Formula; Symmetry; System; Functional; Remark; Surface energy [J/m2]
SnGeTe2; Cm; (010) surface, 8.6 Å film; LAK; doubtful: it includes the strain energy of another functional's geometry; 0.1
TiP; P63/mmc; (11-20) surface, 5.2 Å film; PET-OMat-S (machine-learned potential); -; 1.6
TiNbAlC; P-6m2; (11-20) surface, 4.6 Å film; r²SCAN; -; 2.6
InAl2P3; P3m1, trigonal; (11-20)-oriented surface, 6.0 Å thick; PBE; -; 0.8
In2AlAs3; I-4m2, tetragonal; (100)-oriented surface, 4.3 Å thick; PBE; -; 0.4
lanthanum tantalate (LaTaO4); I-4m2, tetragonal; (100)-oriented surface, 4.0 Å thick; MACE-MPA-0 (machine-learned potential); -; 0.5
CSi7; Cm, monoclinic; (010)-oriented surface, 3.6 Å thick; WC; doubtful: it includes the strain energy of another functional's geometry; 1.0
CuInSSe; P3m1, trigonal; (11-20)-oriented surface, 4.0 Å thick; PET-OMAD-S (machine-learned potential); -; 0.3
L10 NiCu; -; (110)-oriented surface, 14.2 Å thick; LDA; doubtful: it includes the strain energy of another functional's geometry; 2.4
cubic sodium bismuthide; -; (110)-oriented surface, 5.4 Å thick; PBEsol; -; 0.3
CoPtGeSi; Pmn2_1, orthorhombic; (100)-oriented surface, 3.5 Å thick; PET-OMat-S (machine-learned potential); -; 1.2
TiNbRu2; P4/mmm, tetragonal; (110)-oriented surface, 6.5 Å thick; PBE; doubtful: it includes the strain energy of another functional's geometry; 2.2
CrTe; Fm-3m; (001) surface, 11.4 Å film; r²SCAN+rVV10; doubtful: it includes the strain energy of another functional's geometry; 0.6
thallium gallium diselenide (TlGaSe2); I4/mcm, tetragonal; (100)-oriented surface, 11.7 Å thick; PBEsol; doubtful: it includes the strain energy of another functional's geometry; 0.2
ScGaAl2P4; P4/mmm, tetragonal; (110)-oriented surface, 5.2 Å thick; r²SCAN+rVV10; -; 0.7
silver sulfide (Ag2S); Cmcm, orthorhombic; (010)-oriented surface, 13.9 Å thick; PET-OMAD-S (machine-learned potential); -; 0.2
CdSiBi2; I-42d, tetragonal; (110)-oriented surface, 6.9 Å thick; r²SCAN; -; 0.4
Li2AgCl3; Immm, orthorhombic; (010)-oriented surface, 10.5 Å thick; revPBE; doubtful: it includes the strain energy of another functional's geometry; 0.0
Cs2TiCl3Br3; R3m, rhombohedral; (11-20)-oriented surface, 11.1 Å thick; PBEsol; -; 0.1
lautite (CuAsS); -; (010)-oriented surface, 7.7 Å thick; PBE; -; 0.4
Ge2STe; Cm; (010) surface, 12.1 Å film; PBEsol; doubtful: it includes the strain energy of another functional's geometry; 0.4
HgZnSeTe; R3m, rhombohedral; (11-20)-oriented surface, 4.4 Å thick; PBE; -; 0.1
C11b CuZr2; -; (110)-oriented surface, 11.3 Å thick; MACE-MPA-0 (machine-learned potential); -; 1.6
cuprous oxide (Cu2O); Pn-3m, cubic; (111)-oriented surface, 9.8 Å thick; PBEsol; -; 0.9